rock-salt TiC, C vacancy (VC) by r2SCAN (remark: not checked against measurements) => diagonal component of the isotropic elastic dipole tensor, P11 = P22 = P33 (positive for lattice expansion) 1.1 eV
diamond-cubic Ge (Fd-3m), Ar interstitial defect (Ar_i), in the lowest form on its migration path by r2SCAN (remark: this method missed its lab check) => principal value of the isotropic elastic dipole tensor, P, for q = 0 (positive = expansive) 13.6 eV
W (Im-3m), Si at a substitutional site (SiW) by r2SCAN (remark: the same calculation in PBEsol missed its lab check) => diagonal component of the isotropic elastic dipole tensor, P11 = P22 = P33 (positive for lattice expansion) -6.5 eV
diamond cubic Si (Fd-3m), pair made of Al at a substitutional site and Al at a substitutional site (AlSi–AlSi), in its lowest form at each charge by HSE06 (remark: the pair may not be bound) => principal value of the isotropic elastic dipole tensor, P, for q = -2 and EF = E_VBM (positive = expansive) 6.6 eV
fluorite-type NiSi2, Ni-on-Si antisite (NiSi) by r2SCAN (remark: not checked against measurements) => diagonal component of the isotropic elastic dipole tensor, P11 = P22 = P33 (positive for lattice expansion) -7.6 eV
fcc Ir (Fm-3m), Ta at a substitutional site (TaIr) by PBEsol (remark: this method missed its lab check) => diagonal component of the isotropic elastic dipole tensor, P11 = P22 = P33 (positive for lattice expansion) 6.6 eV
B2 RuAl, Rh atom occupying an Al lattice site (RhAl) by RPBE (remark: not checked against measurements) => diagonal component of the isotropic elastic dipole tensor, P11 = P22 = P33 (positive for lattice expansion) 2.5 eV
cubic C (Fd$\bar{3}$m, cubic), substitutional Mn, charge-state-specific ground-state geometry by r2SCAN => principal value of the isotropic elastic dipole tensor, P, for q = -1 and EF = E_VBM (positive = expansive) 25.6 eV